{"compound": "trigonal Fe₈W₂MoTi", "space_group": "P3m1", "method": "PBE", "remark": "doubtful: it includes the strain energy of another functional's geometry", "TiMo₃Fe₈–TiW₃Fe₈ mixing energy (P3m1 endmembers as reference) [meV atom⁻¹]": -0.751}